DFT results

Crystal & Space group & Functional & Formation energy from the elements [eV/atom] \\
\hline
BaSiP$_{2}$ & I$\bar{4}$2d, No. 122 & r²SCAN & -0.84 \\
LuTeBr & Pmmn & HSE & -1.76 \\
NiRh$_{3}$Al$_{5}$O & I$\bar{4}$m2, No. 119 & r²SCAN & -1.35 \\
RbLaO$_{2}$ & R$\bar{3}$m, No. 166 & HSE & -2.65 \\
Zr$_{3}$O$_{3}$N$_{2}$ & Cmcm, No. 63 & r²SCAN & -2.90 \\
Zr$_{8}$N$_{7}$ & C2/m, No. 12 & r²SCAN & -1.84 \\
NaZr$_{3}$Se$_{6}$ & P$\bar{3}$1m, No. 162 & r²SCAN & -1.59 \\
NiPt$_{2}$ & R$\bar{3}$m, No. 166 & r²SCAN & -0.10 \\
CsAsS & R-3 & r2SCAN+rVV10 & -0.86 \\
Be$_{3}$CdPo$_{4}$ & I$\bar{4}$2m, No. 121 & r2SCAN+rVV10 & -0.13 \\
La$_{23}$RuO$_{26}$(O$_{2}$)$_{11}$ & Pm, No. 6 & r²SCAN & -3.03 \\
Cd3ZnO4 & R-3m & r2SCAN+rVV10 & -1.35 \\
NdAgS$_{2}$ & R$\bar{3}$m, No. 166 & r2SCAN+rVV10 & -1.49 \\
Th$_{2}$FeNiSb$_{2}$ & I$\bar{4}$2d, No. 122 & r2SCAN+rVV10 & -0.62 \\
Cs$_{2}$HgSe & Fm$\bar{3}$m, No. 225 & r2SCAN+rVV10 & -0.95 \\
Na$_{2}$Mg$_{4}$GaAlTe$_{8}$ & P1, No. 1 & r2SCAN+rVV10 & -0.86 \\
Ag$_{2}$MnTeO$_{6}$ & R3, No. 146 & r2SCAN+U+rVV10 & -1.11 \\
Re$_{3}$N & P6$_{3}$/mmc, No. 194 & r²SCAN & -0.04 \\
Sc2NiGe6 & C2/m & r²SCAN & -0.48 \\
Ta$_{17}$SbN$_{30}$ & Amm2, No. 38 & r²SCAN & -1.16 \\
RbSrBi & P4/nmm & r2SCAN+rVV10 & -0.86 \\
Ta3GaN & Cmcm & r²SCAN & -0.72 \\
Mg$_{3}$V$_{4}$Ru$_{8}$Ge & Pm$\bar{3}$m, No. 221 & GGA-PBEsol & -0.23 \\
Si$_{36}$B$_{2}$C$_{33}$O & P31m, No. 157 & r²SCAN & -0.29 \\
Bi$_{3}$MoO$_{6}$Cl$_{3}$ & P2$_{1}$/m, No. 11 & r2SCAN+D4 & -1.63 \\
K$_{2}$NaTlSn$_{2}$O$_{6}$ & Cm, No. 8 & r²SCAN & -1.68 \\
CaY$_{5}$Be$_{4}$P$_{8}$ON$_{21}$ & Cm, No. 8 & r²SCAN & -1.34 \\
Ni$_{2}$Cu$_{2}$Zn$_{3}$Sn & Pn$\bar{3}$m, No. 224 & r²SCAN & -0.09 \\
SrLaAl$_{2}$O$_{5}$F & Cmcm, No. 63 & r²SCAN & -3.54 \\
Cs2La4Te5 & P-3m1 & r2SCAN+rVV10 & -1.64 \\
K$_{2}$Li$_{3}$Ba$_{2}$Al$_{3}$As$_{6}$ & P$\bar{4}$m2, No. 115 & r2SCAN+rVV10 & -0.94 \\
GaSi4C4N & C2 & r²SCAN & -0.36 \\